Calculated properties

amorphous InGaZnO4 with 6.9 OH groups/nm², Cl atom (bonded to Al, and to Zn of the surface; accepting an H bond from O) of intact adsorbed AlMe2Cl, surface coverage 0.86 nm⁻²
functional: PBEsol ΔSCF on r²SCAN+rVV10 geometries
remark: its lab check passed, but had no case like this; one small patch, and a learned potential made the glass; the surface is metastable, as it has a lower form; a bond of the surface opens
Cl 2p3/2 core ionization energy (relative to the vacuum level of the surface with no adsorbate, calibrated using one experimental peak): 204.06 eV

adsorbate-free Ir (111) facet, Cl atom (bonded to 3 Ir of the surface) of reacted MoOCl4 (split into Cl3MoO (on Ir) and Cl (on Ir)), surface coverage 0.98 nm⁻²
functional: r²SCAN ΔSCF on r²SCAN+rVV10 geometries
remark: its lab check passed, but had no case like this; other products may be lower
Cl 2p3/2 core-level binding energy relative to EF (calibrated against one experimental peak): 198.72 eV

pristine C54 TiSi2(001), Cl atom (bonded to Si; one of 2 alike) of intact adsorbed SiCl4, surface coverage 0.64 nm⁻²
functional: RPBE ΔSCF on r²SCAN+rVV10 geometries
remark: its lab check passed, but had no case like this; the thin slab distorts; the surface is metastable, as it has a lower form; at best metastable, as a reacted form is lower; a charge-transfer final state, so the main line may lie higher
Cl 2p3/2 core-level binding energy relative to EF (calibrated against one experimental peak): 200.92 eV

(0001) surface of β-Si3N4 with NH2 and NH coverages of 6.0 and 6.0 nm⁻², Cl atom (in Cl4W; bonded to W; one of 4 alike) of the adsorbed product of the step N-H* + WCl5 → N-WCl4* + HCl, surface coverage 0.67 nm⁻²
functional: r²SCAN ΔSCF on r²SCAN+rVV10 geometries
remark: its lab check passed, but had no case like this; the product may have lower forms
Cl 2p3/2 core ionization energy (relative to the vacuum level of the surface with no adsorbate, calibrated using one experimental peak): 202.00 eV

bare GaAs(110), Cl atom (bonded to Ga of the surface) of the adsorbed product of the step MoO2Cl2 → MoO2Cl* + Cl*, coverage 0.74 per nm²
functional: r²SCAN ΔSCF on r²SCAN+rVV10 geometries
remark: its lab check passed, but had no case like this; the product may have lower forms
Cl 2p3/2 core ionization energy (relative to the vacuum level of the surface with no adsorbate, calibrated using one experimental peak): 202.94 eV

α-cristobalite SiO2(101) surface with 4.9 single silanol groups per nm², Cl atom (in AlCl3; bonded to Al; one of 6 alike) of reacted Al2Cl6 (split into 2 × AlCl3 (on O)), surface coverage 0.61 nm⁻²
functional: HSE06 ΔSCF on r²SCAN+rVV10 geometries
remark: its lab check passed, but had no case like this; other products may be lower
Cl 2p3/2 core ionization energy (relative to the vacuum level of the surface with no adsorbate, calibrated using one experimental peak): 204.76 eV

bare AlN (10-10) substrate, Cl atom (in BCl2; bonded to B, and to Al of the surface) of reacted BCl3 (split into BCl2 (on Al and N) and Cl (on Al)), surface coverage 1.08 nm⁻²
functional: PBEsol ΔSCF on r²SCAN+rVV10 geometries
remark: its lab check passed, but had no case like this; other products may be lower
Cl 2p3/2 core ionization energy (relative to the vacuum level of the surface with no adsorbate, calibrated using one experimental peak): 206.18 eV

Ru(0001)-p(2×2)-O (θ = 1/4, hcp sites), Cl atom (bonded to Si, and to Ru of the surface) of intact adsorbed SiMe2Cl2, surface coverage 0.99 nm⁻²
functional: RPBE ΔSCF on r²SCAN+rVV10 geometries
remark: its lab check passed, but had no case like this; at best metastable, as a reacted form is lower
Cl 2p3/2 core-level binding energy relative to EF (calibrated against one experimental peak): 199.69 eV

bare MgO (100) substrate, Cl atom (bonded to Si; one of 3 alike) of intact adsorbed Si2Cl6, surface coverage 0.71 nm⁻²
functional: PBEsol ΔSCF on r²SCAN+rVV10 geometries
remark: its lab check passed, but had no case like this; a bond of the surface opens
Cl 2p3/2 core ionization energy (relative to the vacuum level of the surface with no adsorbate, calibrated using one experimental peak): 204.31 eV

clean m-HfO2(001), Cl atom (in BCl2; bonded to B, and to 2 Hf of the surface) of reacted BCl3 (split into BCl2 (on Hf and O) and Cl (on Hf)), surface coverage 0.95 nm⁻²
functional: r²SCAN ΔSCF on r²SCAN+rVV10 geometries
remark: its lab check passed, but had no case like this; the surface is metastable, as it has a lower form; other products may be lower
Cl 2p3/2 core ionization energy (relative to the vacuum level of the surface with no adsorbate, calibrated using one experimental peak): 205.05 eV

adsorbate-free Si(100) with buckled Si-Si dimers in a p(2×2) arrangement, Cl atom (bonded to Si, and to Si of the surface) of intact adsorbed SiMe2Cl2, surface coverage 0.85 nm⁻²
functional: HSE06 ΔSCF on r²SCAN+rVV10 geometries
remark: its lab check passed, but had no case like this; at best metastable, as a reacted form is lower
Cl 2p3/2 core ionization energy (relative to the vacuum level of the surface with no adsorbate, calibrated using one experimental peak): 205.50 eV

bare RuAl (110) substrate, Cl atom (bonded to Mo, and to Ru of the surface; one of 4 alike) of intact adsorbed MoCl5, surface coverage 1.00 nm⁻²
functional: r²SCAN ΔSCF on r²SCAN+rVV10 geometries
remark: its lab check passed, but had no case like this; at best metastable, as a reacted form is lower
Cl 2p3/2 core-level binding energy relative to EF (calibrated against one experimental peak): 198.24 eV

Ge(100)-(2×1), with one OH and one H on each dimer, and every OH on the same side of the row, Cl atom (in BCl2; bonded to B; one of 2 alike) of the adsorbed product of the step O-H* + BCl3 → O-BCl2* + HCl, coverage 0.78 per nm²
functional: PBEsol ΔSCF on r²SCAN+rVV10 geometries
remark: its lab check passed, but had no case like this; the product may have lower forms
Cl 2p3/2 core ionization energy (relative to the vacuum level of the surface with no adsorbate, calibrated using one experimental peak): 204.70 eV

Si-terminated bare CoSi2(111) surface (outermost trilayer Si-Co-Si), Cl atom (bonded to Mo, and to Si of the surface) of intact adsorbed MoO2Cl2, surface coverage 0.91 nm⁻²
functional: RPBE ΔSCF on r²SCAN+rVV10 geometries
remark: its lab check passed, but had no case like this; partly dissociated, with a bond stretched by over 18%
Cl 2p3/2 core-level binding energy relative to EF (calibrated against one experimental peak): 198.43 eV

H/Si0.5Ge0.5(100)-(2×1) with two H per dimer, one on each atom, Cl atom (bonded to Si of the surface) of reacted GeCl4 (split into Cl3Ge (on Ge) and Cl (on Si)), surface coverage 0.82 nm⁻²
functional: r²SCAN ΔSCF on r²SCAN+rVV10 geometries
remark: its lab check passed, but had no case like this; one random arrangement of the alloy; other products may be lower
Cl 2p3/2 core ionization energy (relative to the vacuum level of the surface with no adsorbate, calibrated using one experimental peak): 203.83 eV

bare α-Al2O3(0001), Cl atom (in Cl4Mo; bonded to Mo; one of 2 alike) of the adsorbed product of the step MoCl5 → MoCl4* + Cl*, coverage 0.73 per nm²
functional: HSE06 ΔSCF on r²SCAN+rVV10 geometries
remark: its lab check passed, but had no case like this; the product may have lower forms
Cl 2p3/2 core ionization energy (relative to the vacuum level of the surface with no adsorbate, calibrated using one experimental peak): 203.27 eV

adsorbate-free Mo (110) facet, Cl atom (bonded to Si; one of 2 alike) of intact adsorbed Si2Cl6, surface coverage 0.89 nm⁻²
functional: r²SCAN ΔSCF on r²SCAN+rVV10 geometries
remark: its lab check passed, but had no case like this; at best metastable, as a reacted form is lower; a charge-transfer final state, so the main line may lie higher
Cl 2p3/2 core-level binding energy relative to EF (calibrated against one experimental peak): 200.61 eV

gaseous dichlorodioxomolybdenum (MoO2Cl2), Cl atom (bonded to Mo; one of 2 alike), molecule in isolation
functional: HSE06 ΔSCF on r²SCAN+rVV10 geometries
remark: its lab check passed, but lacked some of these elements
vacuum-referenced Cl 2p3/2 core-level binding energy calibrated against one experimental peak: 206.59 eV
Cl 2p3/2 core-level shift (CLS) from the line of Cl bound to H in gas-phase HCl: -0.80 eV

hydroxylated monoclinic ZrO2(-111), with 4.5 bridging OH per nm², Cl atom (bonded to Zr of the surface) of reacted Cl2 (split into Cl (on Zr) and ClHO (with OH from the slab, on Zr)), coverage 0.75 per nm²
functional: PBEsol ΔSCF on r²SCAN+rVV10 geometries
remark: its lab check passed, but had no case like this; other products may be lower
Cl 2p3/2 core ionization energy (relative to the vacuum level of the surface with no adsorbate, calibrated using one experimental peak): 202.69 eV

clean NiSi(010) (Pnma setting, b the shortest axis), Cl atom (bonded to Si of the surface) of reacted WOCl4 (split into Cl3OW (on Ni and Si) and Cl (on Si)), surface coverage 0.89 nm⁻²
functional: r²SCAN ΔSCF on r²SCAN+rVV10 geometries
remark: its lab check passed, but had no case like this; the thin slab distorts; the surface is metastable, as it has a lower form; other products may be lower
Cl 2p3/2 core-level binding energy relative to EF (calibrated against one experimental peak): 198.43 eV

adsorbate-free Rh (111) facet, Cl atom (in AlCl2; bonded to Al, and to Rh of the surface) of reacted AlCl3 (split into AlCl2 (on Rh) and Cl (on Rh)), surface coverage 1.01 nm⁻²
functional: RPBE ΔSCF on r²SCAN+rVV10 geometries
remark: its lab check passed, but had no case like this; other products may be lower
Cl 2p3/2 core-level binding energy relative to EF (calibrated against one experimental peak): 198.57 eV

TiO2(001) (anatase, hydroxylated, terminal OH at 4.7 nm⁻²), Cl atom (in Cl2HOTi; bonded to Ti; one of 2 alike) of the adsorbed product of the step O-TiCl3* + H2O → O-TiCl2(OH)* + HCl (earlier: TiCl4 binds at O-H and loses Cl as HCl), surface coverage 0.78 nm⁻²
functional: HSE06 ΔSCF on r²SCAN+rVV10 geometries
remark: its lab check passed, but had no case like this; the real surface's full reconstruction is left out; the product may have lower forms
Cl 2p3/2 core ionization energy (relative to the vacuum level of the surface with no adsorbate, calibrated using one experimental peak): 204.21 eV

bare Cu(111), Cl atom (bonded to 3 Cu of the surface) of reacted POCl3 (split into Cl2OP (on Cu) and Cl (on Cu)), coverage 1.14 per nm²
functional: RPBE ΔSCF on r²SCAN+rVV10 geometries
remark: its lab check passed, but had no case like this; other products may be lower
Cl 2p3/2 core-level binding energy relative to EF (calibrated against one experimental peak): 198.37 eV

bare NiAl(110), Cl atom (in ClSn; bonded to Sn, and to Al of the surface) of reacted SnCl4 (split into Cl3Sn (on Al and Ni) and Cl (on Al and Ni)), coverage 1.08 per nm²
functional: RPBE ΔSCF on r²SCAN+rVV10 geometries
remark: its lab check passed, but had no case like this; other products may be lower
Cl 2p3/2 core-level binding energy relative to EF (calibrated against one experimental peak): 198.42 eV